Simulation summary

Within PBEsol on HSE06 geometries, the C–Hf complex (C_N–Hf_Al) in AlN (aluminum nitride) (charge +1, spin 1/2, about C3v symmetry, nucleus: Al with 3 N at 1.87 to 1.89 Å and 1 C at 1.97 Å, 1.97 Å from the atom with the most spin, mean of 3 alike) (remark: the isotropic part lacks core polarization) is found to have a ²⁷Al isotropic hyperfine coupling constant of -18.5 MHz and an axial part b of the aluminum-27 hyperfine interaction (A∥ = A_iso + 2b) of 1.54 MHz.

Within r2SCAN on HSE06 geometries, Zr on Al's site next to interstitial H in alpha-Al2O3 (space group R-3c) (charge -2, spin 1, about C3 symmetry, nucleus: Al with 1 H at 1.61 Å and 6 O at 1.88 to 2.15 Å, 3.4 Å from the atom with the most spin) (remark: the isotropic part lacks core polarization) is found to have a ²⁷Al isotropic hyperfine coupling constant of -5.08 MHz and an axial part b of the aluminum-27 hyperfine interaction (A∥ = A_iso + 2b) of -0.01 MHz.